Calculations on a free-standing 0.84 nm thick (100) film of ScAl (Pm3̄m) (conduction along [010] at 300 K, 5 layers of atoms, each face ending in aluminum) with PBEsol on rescaled r2SCAN geometries (remark: not checked against measurements) yield a width-normalised Sharvin conductance G_Sh/W of 4.86 G₀/nm, a conductance per unit cross-section in the ballistic limit of 0.450 ×10¹⁵ S/m², a bulk-normalized ballistic conductance per area of 1.21 and a bulk-normalized conductivity (CRTA, same τ as bulk) of 1.29.

Calculations on Bi on Ge's site next to S on Ge's site in diamond-cubic Ge (Fd-3m) (at the measured lattice, charge 0, spin 1/2, about Cs symmetry, nucleus: Ge with 4 Ge at 2.45 Å, 6.15 Å from the atom with the most spin, mean of 2 alike) with PBEsol on HSE06 geometries (remark: this charge is never the stable one; sensitive to the k-mesh) yield a ∫(ρ↑ − ρ↓) dV over the atom's Voronoi cell of 0.025 electrons.

Calculations on the third transition state (TS3) in the mechanism by which H₃PO₄ breaks the Si–O bond of SiF₃-OSiH₃ (a cluster representing SiO₂) in water (1 further explicit water, etchant at 1 mol/L, associative path; at this point: H transfer) with ωB97M-V/SMD//B3LYP-D4 yield a Si-O WBO (bond to leaving group) of 0.49, a q_IAO(central Si) of 1.97 e and an IAO partial charge of the leaving oxygen atom of -0.92 e.

Calculations on an O atom (bonded to 2 In and 1 Ga at 1.84 to 2.13 Å) in amorphous oxide of In and Ga in the atomic ratio 1:1 (sample 5, generated by quenching, no defect introduced) with r2SCAN with semicore states (remark: such values missed their lab check; a learned potential made the glass) yield a ¹⁷O quadrupolar coupling constant C_Q of 5.46 MHz.

Calculations on WC (P6̄m2) (WC prototype, [21̄1̄3] tensile loading, all other stresses zero) with r2SCAN meta-GGA (remark: not checked against measurements; in r2SCAN an instability sets in before the peak) yield an engineering tensile strain at peak stress of 17.5 %.

With LAK on r2SCAN geometries, we obtain for a Zn atom (bonded to 4 O; 2.13 Å from the defect) at an O vacancy (charge +2; the missing O was bonded to 2 In and 2 Zn; nearest metals Zn at 2.1 Å, In at 2.2 Å, In at 2.3 Å, Zn at 2.4 Å and Zn at 3.2 Å) in amorphous phase of In-Ga-Zn-O with 5:1:6 cation stoichiometry (remark: such values missed their lab check; a learned potential made the glass) a ⁶⁷Zn NQCC (C_Q) of -18.6 MHz.

With r2SCAN meta-GGA, we obtain for a Zn atom (bonded to 5 O; 2.35 Å from the defect) at interstitial H (charge -1; as a hydroxyl; nearest metals Zn at 2.2 Å, Zn at 2.4 Å, Zn at 2.5 Å, In at 3.0 Å and In at 3.1 Å) in amorphous phase of In-Ga-Zn-O with 3:2:1 cation stoichiometry (remark: not checked against measurements; a learned potential made the glass; the structure isn't a minimum in HSE06; it may ionize in a larger cell; metals trap two of the electrons, and in HSE06 such forms are almost never as stable as charge +1; without the cell's charged background, about 0.2 eV higher per unit of positive charge; with the core hole its sign may differ) an initial-state zinc 1s core-electron binding energy minus its mean value in the film without defects of -0.04 eV and a ΔE_B(Zn 1s, initial state) with respect to the same site in the defect-free cell of -0.05 eV.

With r2SCAN meta-GGA, we obtain for Ag substituting for Cu at the coincidence interface of Al-terminated θ-CuAl₂(001) with TiN(001) (solute occupying an Cu site 2.2 Å from the interface plane, one per 0.72 nm², surface cells matched 1:4, rotated by 0°, TiN strained 0.3% and 0.3%) (remark: not checked against measurements; an idealized interface, with no sites tried inside the TiN) an E_seg relative to a substitutional site in bulk CuAl₂ (negative if bound) of -0.25 eV.

Calculations on TaAl₃ (I4/mmm) (TiAl3-type (D022) structure, pulled in tension along [100] under a constant hydrostatic tension of 2 GPa, other stresses allowed to relax, stress and strain zeroed at the hydrostatic state) with r2SCAN meta-GGA (remark: past the first instability in r2SCAN) yield a volume strain ε_V in tension at ε = 13.8% of 7.9 %, a volume strain ε_V in tension at ε = 15% of 8.4 %, a volume strain ε_V in tension at ε = 15.6% of 8.5 %, a volume strain ε_V in tension at ε = 16.2% of 8.0 % and a volume strain ε_V in tension at ε = 17.5% of 1.5 %.

Calculations on antipolar orthorhombic (Pbca) ZrO2 with La on 6.25% of the cation sites and Cl on 3.12% of the anion sites (stress-free, one quasi-random Zr30La2O62Cl2 cell) with r2SCAN+rVV10 yield a cell volume per cation of 34.95 Å³.

With transition-state theory on RPBE, we obtain for a single Ir adatom on Zn(0001) (remark: the same calculation in r2SCAN+rVV10 missed its lab check on barriers; the adatom is metastable, as it's lower once it enters or rearranges the surface; the adatom is partly embedded, or the surface buckles under it; the prefactor is assumed, and may be tenfold off) a hopping rate per path in the easiest direction at 25 °C of 0.88 s⁻¹, a hopping rate per path in the easiest direction at 100 °C of 420 s⁻¹, a hopping rate per path in the easiest direction at 250 °C of 520000 s⁻¹ and a hopping rate per path in the easiest direction at 400 °C of 2.9e+07 s⁻¹.

Calculations on the third intermediate in the aqueous cleavage of the Si-N bond of Si(NH2)F2-N(SiH3)2 (a cluster model of silicon nitride) by HF with HCl (3 further explicit waters, etchant at 1 mol/L, its parts already together, associative path; at this point: adduct) with ωB97M-V/SMD//B3LYP-D4 yield a Si-N WBO (bond to leaving group) of 0.47, a q_IAO(central Si) of 1.92 e, an IAO partial charge of the leaving nitrogen atom of -1.08 e and a Wiberg bond order (WBO) of the new silicon–oxygen bond of 0.46.